{"formula": "gallium nitride", "case": "neutral Ga-site vacancy (VGa)", "xc": "r²SCAN", "change in total supercell magnetisation on introducing a vacancy [μB]": 3}
{"formula": "cubic NaMn7O12", "case": "neutral O-site vacancy (VO)", "xc": "r²SCAN", "change in total supercell magnetisation on introducing a vacancy [μB]": 2}
{"formula": "BaLu2O4", "sg": "Cmcm, no. 63", "case": "neutral Lu-site vacancy (VLu)", "xc": "r²SCAN", "change in total supercell magnetisation on introducing a vacancy [μB]": 1}
{"formula": "Hg3BeS4", "sg": "I-42m, no. 121", "case": "neutral S-site vacancy (VS)", "xc": "r2SCAN+rVV10", "change in total supercell magnetisation on introducing a vacancy [μB]": 0.00}
{"formula": "strontium selenogallate", "sg": "Cccm, no. 66", "case": "neutral Ga-site vacancy (VGa)", "xc": "r2SCAN+rVV10", "change in total supercell magnetisation on introducing a vacancy [μB]": 1}
{"formula": "spinel magnesium orthogermanate", "case": "neutral O-site vacancy (VO)", "xc": "HSE06", "change in total supercell magnetisation on introducing a vacancy [μB]": 0.00}
{"formula": "CaRuO4", "sg": "Pbcn, no. 60", "case": "neutral O-site vacancy (VO)", "xc": "r²SCAN", "change in total supercell magnetisation on introducing a vacancy [μB]": 2}
{"formula": "Sr3OTe2", "sg": "Pnma, no. 62", "case": "neutral Sr-site vacancy (VSr)", "xc": "r²SCAN", "change in total supercell magnetisation on introducing a vacancy [μB]": 0.45}
{"formula": "rhombohedral perovskite lanthanum gallate", "case": "neutral O-site vacancy (VO)", "xc": "HSE06", "change in total supercell magnetisation on introducing a vacancy [μB]": 0.00}
{"formula": "LiMoS2", "sg": "P-1, no. 2", "case": "neutral S-site vacancy (VS)", "xc": "r²SCAN", "change in total supercell magnetisation on introducing a vacancy [μB]": 0.00}
{"formula": "Mn3Ga4", "sg": "P4/mmm, no. 123", "case": "neutral Mn-site vacancy (VMn)", "xc": "r²SCAN", "change in total supercell magnetisation on introducing a vacancy [μB]": 3.35}
{"formula": "red lead (Pb3O4)", "case": "neutral Pb-site vacancy (VPb)", "xc": "r²SCAN", "change in total supercell magnetisation on introducing a vacancy [μB]": 0.00}